{"formula": "As2BaO12W2", "sg": "P2_1/c", "xc": "r²SCAN", "energy of formation [eV per atom]": -2.08}
{"formula": "PdTi2V", "sg": "P4/mmm", "xc": "r²SCAN", "net moment [μB per atom]": 0.00}